Calculated properties

compound	space group	system	functional	remark	surface formation energy [J/m²]
(0001) rhombohedral BaPb$_3$ surface	R-3m	22.6 Å thick film	r2SCAN+rVV10	doubtful: it includes the strain energy of another functional's geometry	0.52